[r2SCAN+rVV10] polar orthorhombic (Pca21) Hf0.5Zr0.5O2 with Sc on 12.5% of the cation sites and Ta on 12.5% of the cation sites, stress-free, one quasi-random Hf12Zr12Sc4Ta4O64 cell, uniform polarization reversal with the polar and spacer layers swapping roles: average displacement of the anions with respect to the cations = 0.571 Å, Z* of an anion averaged over its travel = -1.96 e
[HISS] vacant O site in amorphous InGaZnO4 (3 K/ps quench), mean value over the sites (remark: a learned potential made the glass; not checked against measurements): lowest vacancy hopping barrier for a single hop in the +2 charge state = 0.75 eV
[DFT-r2SCAN] O vacancy near the interface of La-doped HfO2/SiO2 on Si(001), 0.2 Å into the amorphous HfO2 from interface 2, the first interface of SiO2 with HfO2 (remark: one site in one model; one charge is only metastable; includes a wider rearrangement of the stack; a lower structure may be missing; the same calculation in HSE06 missed its lab check): Fermi energy relative to the Si VBM at which charge states +2 and +1 are equally stable = 1.91 eV, Fermi energy relative to the Si VBM at which charge states +2 and 0 are equally stable = 1.18 eV
[RPA+rSE@PBEsol//r2SCAN+rVV10] SiCl4 adsorbed on bare diamond(100), with symmetric dimers (2×1), coverage 0.99 per nm², intact (remark: not checked against measurements; at best metastable, as a reacted form is lower in r2SCAN+rVV10): electronic adsorption energy ΔE_ads, exothermic negative = -0.35 eV
[LAK on r2SCAN geometries] amorphous multicomponent oxide with In, Ga and Zn cations in a mole ratio of 3:1:1, O atom (bonded to 3 In and 1 Ga at 1.87 to 2.20 Å), quenched structure 2, no defects (remark: such values missed their lab check; a learned potential made the glass): ¹⁷O NMR quadrupolar coupling parameter C_Q = 2.50 MHz
[HSE06 on r2SCAN+rVV10 geometries] 180° (10-10) wall in R3c-structured LiNbO3, X-wall, +1% biaxial strain in the basal plane (remark: not checked against measurements): calculated band gap Eg (of a single domain, on the supercell's k-mesh) = 5.0 eV, calculated band gap Eg (with the walls, on the supercell's k-mesh) = 4.1 eV, upward shift of the valence band top from its single-domain position = 0.19 eV, conduction band edge relative to a single domain's = -0.67 eV
[DFT-HSE06] polar orthorhombic (Pca21) HfO2 with Ta on 12.5% of the cation sites and N on 6.25% of the anion sites, stress-free, one quasi-random Hf28Ta4O60N4 cell (remark: not checked against measurements): Hill average of the bulk modulus, KH = 224 GPa, polycrystalline shear modulus in the Hill approximation = 120 GPa
[DFT-r2SCAN] polar orthorhombic (Pca21) HfO2, (011) film at +1% biaxial strain (remark: not checked against measurements): unit-cell edge length a = 5.299 Å, lattice constant b = 5.032 Å, c-axis lattice constant = 5.068 Å
[PBEsol on rescaled r2SCAN geometries (VASP)] GaSb [F-43m], Ge on Ga's site at the antiphase boundary on (110), charge +1 (remark: not checked against measurements): segregation energy at the site closest to the fault plane (negative = bound) = -0.232 eV
[harmonic transition-state theory on RPBE//rev-vdW-DF2] reaction Ru(C6H6)* + O* → Ru* + cyclo[CH(O)CHCHCHCHCH]* on Ru(10-11) (remark: the saddle is only one stage's, and another may be higher; DFT didn't follow the whole path): 200 °C forward rate constant per site at unit coverages, log10(k/s⁻¹) = -9.3, 300 °C forward rate constant per site at unit coverages, log10(k/s⁻¹) = -5.3, 400 °C forward rate constant per site at unit coverages, log10(k/s⁻¹) = -2.5, lg(k_rev/s⁻¹) at 300 °C, site-normalised, unit coverages = 1.8
[r2SCAN+rVV10] tetragonal (P42/nmc) ZrO2 with Y on 12.5% of the cation sites and compensating vacancies on 3.12% of the O sites, with the dopants filling adjacent cation planes in turn, normal to the polar phase's a axis, Zr28Y4O62 cell at its equilibrium lattice parameters (remark: the tetragonal cell is distorted, and is tetragonal only on average): ⟨Z*⟩ of Y = 4.01 e, ⟨Z*⟩ of Zr = 5.37 e, ⟨Z*⟩ of O = -2.68 e
[DFT-HSE06] rutile GeO2 [P42/mnm], Cu on Ge's site, in its lowest form at each charge (remark: the supercell may bias an open shell's anisotropy; not checked against measurements): (0/-1) charge transition level above the VBM at -1.5% hydrostatic volume change = 0.324 eV, (0/-1) charge transition level above the VBM at +1.5% hydrostatic volume change = 0.370 eV, thermodynamic transition level ε(0/-1) relative to the valence band maximum under -2% biaxial strain in the (001) plane = 0.301 eV, thermodynamic transition level ε(0/-1) relative to the valence band maximum under +2% biaxial strain in the (001) plane = 0.413 eV, (0/-1) charge transition level above the VBM at -1% strain under uniaxial stress along [100] = 0.346 eV, (0/-1) charge transition level above the VBM at +1% strain under uniaxial stress along [100] = 0.361 eV
[PBEsol ΔSCF on r2SCAN+rVV10 geometries] β-Si3N4(0001) termination carrying 6.0 NH2 + 6.0 NH per nm², O atom (in CH3O3S, which has no bond to the surface; bonded to S; accepting an H bond from N; one of 3 alike) of reacted MeSO3H (split into CH3O3S (with no bond to the surface) and H (on N)), surface coverage 0.67 nm⁻² (remark: its lab check passed, but had no case like this; other products may be lower): O 1s core-electron binding energy (CEBE) from the adsorbate-free substrate's vacuum level on a scale anchored to one measured line = 535.39 eV
[transition-state theory on r2SCAN+rVV10] clean W(110) surface, HfI4 adsorbed on a full inhibitor layer of (dimethylamino)trimethylsilane (bound by SiMe3(NMe2) → SiC5H14N* + ½ H2; 2.0 per nm²), 1.48 nm² supercell, gas pressure 10 Pa (remark: not checked against measurements; it binds more strongly between the inhibitors; with estimated vibrations): log10 of the equilibrium fractional coverage by the intact molecule at 250 °C, ignoring reactions = -10.5
[ωB97M(2)//PBE0-D3(BJ)] gas-phase reaction Ge(OMe)2 → GeH(OMe) + HCHO (remark: not checked against measurements; the saddle lies below the separated products): ΔH‡ (298 K), one step = 172.4 kJ/mol
[ωB97M-V//ωB97X-D3(BJ)] gaseous Zn(NHtBu), name: (tert-butylamido)zinc: contribution of zinc 4s atomic orbitals to the molecular orbital holding the excess electron in the relaxed anion = 68 %, contribution of nitrogen 2p atomic orbitals to the molecular orbital holding the excess electron in the relaxed anion = 12 %, contribution of nitrogen 2s atomic orbitals to the molecular orbital holding the excess electron in the relaxed anion = 6 %, portion of the geometry-optimised anion's extra-electron orbital falling outside the shells occupied in the free atoms = 12 %, root-mean-square radius of the excess electron's orbital at the optimized anion geometry = 2.1 Å
[transition-state theory on ωB97M-V//r2SCAN+rVV10] β-ZrF4(100) surface, ligand transfer F* + SiCl4 → Cl* + SiFCl3, which hands Cl to a top Zr atom (originally bonded to 6 F), 1.54 nm² surface cell (remark: r2SCAN+rVV10 missed its lab check on barriers): log10 of the rate per empty site in s⁻¹ for gas-phase reactant at 1 Torr crossing the barrier at 150 °C = -4.1, log10 of the rate per empty site in s⁻¹ for gas-phase reactant at 1 Torr crossing the barrier at 250 °C = -3.3, log10 of the rate per empty site in s⁻¹ for gas-phase reactant at 1 Torr crossing the barrier at 350 °C = -2.7, log10(k/s⁻¹) from the adsorbed state at 150 °C = 1.3, log10(k/s⁻¹) from the adsorbed state at 250 °C = 3.3, log10(k/s⁻¹) from the adsorbed state at 350 °C = 4.6
[PBEsol ΔSCF on r2SCAN+rVV10 geometries] bare Si(100), with buckled dimers (p(2×2)), N atom (in C9H17HfN2; bonded to 2 C and Hf) of the adsorbed product of the step HfCp(NMe2)3 → Hf(C5H5)(NMe2)2* + NMe2*, coverage 0.85 per nm² (remark: its lab check passed, but had no case like this; the product may have lower forms): N 1s core-electron binding energy (CEBE) from the adsorbate-free substrate's vacuum level on a scale anchored to one measured line = 403.59 eV
[RPBE//rev-vdW-DF2] ring-C6 adsorbed on Si-terminated TaSi2(10-12), ring-C6: a ring of bare carbon atoms (remark: the same calculation in rev-vdW-DF2 missed its lab check; the surface itself rearranges): formation energy ΔEf with respect to gaseous CH4 and H2 = 11.76 eV
[DFT-PBEsol] supported Ru_2 cluster on bare TiN(111), Ti-terminated, lowest-energy structure found, unreacted with the surface (remark: the same calculation in r2SCAN+rVV10 missed its lab check; includes a change of the slab's own moment; the program warned about an electronic state; the slab's magnetism may be an artefact): −E_form per atom of the adsorbed cluster, relative to isolated adatoms (positive = stable) = -0.01 eV, energy to remove one atom from the cluster as an isolated adatom = -0.02 eV
[r2SCAN ΔSCF] low quartz (SiO2), complex formed by the H interstitial and Si-site Mg, charge -1, atom: O with 1 H at 0.99 Å, 1 Si at 1.64 Å and 1 Mg at 2.07 Å, 1.0 Å from the defect (remark: such values missed their lab check): ΔEB(O 1s) relative to the perfect crystal = 0.06 eV, initial-state term of ΔEB(O 1s) (defective minus perfect crystal) = -0.18 eV, final-state contribution to the O 1s core-level shift relative to the perfect crystal = 0.24 eV
[transition-state theory on rev-vdW-DF2//r2SCAN+rVV10 (no better than guessing on published processes)] bare Ru(0001) as against amorphous SiO2 with 4.1 × 10¹⁴ OH/cm², initial uptake of tricarbonyl(1,3-cyclohexadiene)ruthenium after the inhibitor acetylacetone (enol) (100 Pa; a full layer wherever it stays), gas-phase precursor at a pressure of 10 Pa (remark: this method missed its lab check on sticking probabilities; first steps on ideal surfaces, not a film's selectivity; one patch of a glass that a learned potential made; the limits are for a further step that takes 1 s or no time; the slab has a lower form; this approach missed its lab check on selectivity; uptake on Ru(0001) is rough; uptake on SiO2 may be too low): lower bound on log10 of the ratio of uptake rates, Ru(0001) to SiO2, at 150 °C = -11.3, lower bound on log10 of the ratio of uptake rates, Ru(0001) to SiO2, at 250 °C = -9.3, lower bound on log10 of the ratio of uptake rates, Ru(0001) to SiO2, at 350 °C = -7.8, upper limit of log10(R_Ru(0001)/R_SiO2) for uptake at 150 °C = -2.0, upper limit of log10(R_Ru(0001)/R_SiO2) for uptake at 250 °C = 0.1, upper limit of log10(R_Ru(0001)/R_SiO2) for uptake at 350 °C = -0.2
[ωB97M-V//ωB97X-D3(BJ)] the gas-phase ion-pair formation e⁻ + BBr3(OMe2) → BBr3⁻ + Me2O⁺ + e⁻ (remark: not checked against measurements): Eth (thermochemical, 0 K) = 9.55 eV
[HSE06 (relaxed in HSE06) + transition-state theory with r2SCAN prefactors] oxygen vacancy (V_O) in amorphous indium gallium zinc oxide with In:Ga:Zn = 2:3:1, average of all samples (remark: a learned potential made the glass; not checked against measurements): log10 of the defect diffusivity in cm²/s, charge +2, 100 °C = -22.0, log10 of the defect diffusivity in cm²/s, charge +2, 200 °C = -17.7, log10 of the defect diffusivity in cm²/s, charge +2, 300 °C = -14.8, log10 of the defect diffusivity in cm²/s, charge +2, 400 °C = -12.8